Formula; Symmetry; System; Method; Remark; Result
orthorhombic LiMgN; -; 600 K; r2SCAN; -; "frequency at 50% cumulative lattice thermal conductivity for 100 nm grains 154 cm-1; frequency at 90% cumulative lattice thermal conductivity for 100 nm grains 351 cm-1"
α-AlF3; R-3c; holes; HSE06 + SOC; The holes are so heavy that they may hop rather than move in bands, which the calculation assumes; "absolute Seebeck coefficient S(T = 900 K) at doping level N = 1e+18 cm⁻³ 917 uV/K; absolute Seebeck coefficient S(T = 900 K) at doping level N = 1e+19 cm⁻³ 719 uV/K; absolute Seebeck coefficient S(T = 900 K) at doping level N = 1e+20 cm⁻³ 520 uV/K; absolute Seebeck coefficient S(T = 900 K) at doping level N = 1e+21 cm⁻³ 322 uV/K"
trigonal SrCd₂P₂; P3̄m1; -; r2SCAN + SOC; -; "relaxation-time-normalized electrical conductivity of the undoped crystal parallel to the a axis at 600 K 4.8e-05 ×10¹⁸ per Ω m s; relaxation-time-normalized electrical conductivity of the undoped crystal parallel to the a axis at 900 K 0.0053 ×10¹⁸ per Ω m s; intrinsic σ/τ along c at 600 K 1.4e-05 ×10¹⁸ per Ω m s; intrinsic σ/τ along c at 900 K 0.0017 ×10¹⁸ per Ω m s"
rhombohedral BaMo₂(PO₄)₃; R3̄c; -; r2SCAN+U; "In frozen waves, with the same functional and other k-points, the mode nearest to the one at 718i cm⁻¹ lies at 791i, so that frequency is doubtful; In frozen waves, with the same functional and other k-points, the mode nearest to the one at 571i cm⁻¹ lies at 523i, so that frequency is doubtful"; "percentage change in lattice constant a for a volume change of 1% 0.41; percentage change in lattice constant c for a volume change of 1% 0.19"
MgGeAs2; I-42d; -; r2SCAN; signs depend on the cell's orientation; "piezoelectric coefficient e14 0.06 C/m2; piezoelectric coefficient e36 0.06 C/m2"
luzonite-type InGa₃P₄; -; -; r2SCAN; -; "Fröhlich α (electrons) 0.143; electron polaron stabilization energy 6.6 meV; e⁻ polaron eff. mass 0.17 m_0; Fröhlich coupling constant α for holes 0.251; binding energy of the hole polaron 12 meV; h⁺ polaron eff. mass 0.52 m_0"
monoclinic Na₅TaO₅; C2/c; -; r2SCAN; -; "average second-order on-site IFC of Na atoms 69 N/m; average second-order on-site IFC of Ta atoms 642 N/m; average second-order on-site IFC of O atoms 190 N/m"
orthorhombic BaLu₂S₄; Pnma; 600 K; r2SCAN; -; "lattice thermal conductivity κL of an individual 100 nm crystallite along the a axis 1.1 W/(m·K); lattice thermal conductivity along the b axis within a single 100 nm grain 2.0 W/(m·K); phonon thermal conductivity in the c direction inside one 100 nm grain 1.2 W/(m·K)"